At the r2SCAN meta-GGA level, MgZnSeS (P3m1) shows a lattice thermal conductivity κa at room temperature from r2SCAN BTE calculations of 18.91 W m⁻¹ K⁻¹, a component of the lattice thermal conductivity tensor along b at room temperature (DFT-r2SCAN, BTE) of 18.91 W m⁻¹ K⁻¹, a c-axis lattice thermal conductivity at room temperature from the Boltzmann transport equation with r2SCAN of 13.61 W m⁻¹ K⁻¹, a phonon MFP at 50% of cumulative κL at room temperature from the Boltzmann transport equation with r2SCAN of 106.8 nm, an average LTC at room temperature excluding isotope scattering, from r2SCAN Boltzmann transport calculations of 18.01 W m⁻¹ K⁻¹ and a relative weight of four-phonon processes in the scattering of heat-conducting phonons at room temperature (r2SCAN Boltzmann transport) of 13.5 %.

At the r2SCAN, harmonic level, Ta₂V₃Si (P6₃/mmc) shows a minimum optical phonon frequency at q = 0 (r2SCAN, imaginary given as negative) of 88 cm^-1, a largest vibrational wavenumber at the Brillouin-zone centre (r2SCAN, LO shift omitted) of 439 cm^-1, a r2SCAN minimum phonon frequency ω_min over cell-doubling modes (< 0 if imaginary) of 56 cm^-1, a wavenumber of the largest imaginary mode at the r²SCAN level (written as negative, 0 if absent) of 0 cm^-1, an upper limit of the r2SCAN phonon spectrum of 439 cm^-1 and a centre of gravity of the r²SCAN vibrational density of states of 208 cm^-1.

At the HSE06 hybrid DFT level, Mg₂Ga₂Te₂S₃ (P-3m1) shows a calculated E_gap of 2.3 eV.

At the perturbation theory (r2SCAN) level, WFeSi (F-43m) shows an electronic contribution to the dielectric constant as entered in AMSET of 25.8.

At the r2SCAN meta-GGA level, PdIr₂F₉ (P321) shows a ΔHf of -1.5 eV/atom.

At the r2SCANh, of the electrons alone, at long wavelengths level, Pb₂Ti₃O₈ (C2/m) shows a Δn of 0.168 and a refractive index of 2.272.

At the r2SCANh level, CaV₃O₈ (C2/m) shows a calculated lowest direct bandgap of 1.85 eV, a ρ of 3.36 g/cm³ and a decomposition energy (negative if stable) of 17 meV atom⁻¹.

According to r2SCAN meta-GGA, NaNb3O8 (P21/c) has a shear modulus μ of 57 GPa and an elastic modulus of 144 GPa.

According to Meep, on r2SCAN+rVV10, rock-salt ZrSe (Fm-3m) has a 365 nm extinction ratio as a wire-grid polarizer of 5.0 dB and a wire-grid transmittance T at λ = 365 nm of 44 %.

At the r2SCAN meta-GGA level, Fe2Ge (P-62m) shows a V/N of 12 Å³ per atom.

At the r2SCANh level, Th2N2S (P-3m1) shows a calculated E_gap of 2.4 eV.

At the r2SCAN meta-GGA level, ZnGaAsS (R3m) shows a highest principal lattice thermal conductivity (LTC) at room temperature from an r2SCAN phonon BTE calculation of 20.39 W m⁻¹ K⁻¹.

At the r2SCAN meta-GGA level, Cu₃Ga₃SnSe₈ (P-4) shows a shear modulus μ of 28 GPa and an elastic modulus of 70 GPa.

According to DFT (PBEsol), Nd₂Co₃Al₉ (Cmcm) has a ρ of 5.27 g/cm³, a decomposition energy (negative if stable) of 4 meV atom⁻¹ and a N(EF) of 0.49 per eV per atom.

According to r2SCAN meta-GGA, NdBiTe (P4/nmm) has a ΔHf of -1.3 eV/atom.

At the AMSET without the carriers' screening of phonons (r2SCAN's bands fitted to HSE06's, with spin-orbit coupling) level, Mg2SeS (P-4m2) shows a ratio of POP to total scattering rate for electrons in the pristine crystal at T = 900 K of 96 %, an n-type power factor anisotropy at 900 K (AMSET, best-axis peak over worst-axis value at the same doping) of 1.2, a (S²σ)_max along the best-performing axis (n-type, T = 900 K, AMSET) of 4.9 μW/(cm K²), an electrical conductivity σ calculated with AMSET for 10¹⁹ cm⁻³ electron doping at 900 K of 33 S/cm and an AMSET carrier mobility at an n-type doping level of 10¹⁹ cm⁻³ and T = 900 K of 21 cm²/(V s).